First-principles data

r²SCAN predicts that CoSi2Y (Cmcm) (remark: not checked against measurements) has a PDOS_Si-s(E_F)/ΣPDOS(E_F) of 3 %, a PDOS_Si-p(E_F)/ΣPDOS(E_F) of 23 % and a Si-d fraction of the projected DOS at the Fermi energy of 2 %.